With ωB97M-V//PBE0-D3(BJ), we obtain for the gas-phase reaction SiMe3Cl + NH3 → SiMe2Cl(NH2) + CH4 (remark: not checked against measurements; the barrier from the reactants' complex may be much higher) a single-step enthalpy of the transition state relative to separated reactants at 298 K of 225.4 kJ mol⁻¹, a G_TS − ΣG(separated reactants) at 298 K and 1 bar, one step of 269 kJ mol⁻¹, a G_TS − ΣG(separated reactants) at 500 K and 1 bar, one step of 299 kJ mol⁻¹ and a G_TS − ΣG(separated reactants) at 700 K and 1 bar, one step of 330 kJ mol⁻¹.
Calculations on a Ga atom (with a share of the trapped electrons; neighbours O at 1.94, 1.97 and 1.98 Å; nearest metal Zn at 2.46 Å; 1.47 Å from the defect) at an O vacancy (charge 0; the missing O was bonded to 1 In, 1 Ga and 2 Zn; nearest metals Ga at 1.5 Å, Zn at 1.5 Å, Zn at 2.3 Å, In at 2.7 Å and Ga at 3.4 Å) in amorphous In-Ga-Zn-O (In:Ga:Zn = 1:3:2) with HSE06 on r2SCAN geometries (remark: such values missed their lab check; a learned potential made the glass) yield a ⁷¹Ga QCC (C_Q) of -27.1 MHz and a quadrupole asymmetry parameter η of 0.43.